Simulation summary

compound	space group	theory	result
La2NICl2	C2/m	hybrid DFT (HSE06)	theoretical minimum direct band gap 3.20 eV; theoretical band gap including spin-orbit coupling 2.97 eV; theoretical min. direct gap (incl. SOC) 3.05 eV
hexagonal europium(III) hydroxide	P6₃/m, no. 176	DFT (r2SCAN)	theoretical minimum direct band gap 0.44 eV
orthorhombic CuAu₃Zn₂	Cmmm, no. 65	DFT (r2SCAN)	atomic volume 15.2 Å³/atom
orthorhombic Ir₂InB	Imm2, no. 44	DFT (r2SCAN)	Drude plasma frequency 4.66 eV; root-mean-square Fermi velocity 6.07 ×10⁵ m/s; ρ·λ 14.2 ×10⁻¹⁶ Ω m²; minimum plasma energy ħω_p 3.54 eV; highest plasma frequency ω_p in any direction 6.06 eV; ρλ product along the best axis 8.39 ×10⁻¹⁶ Ω m²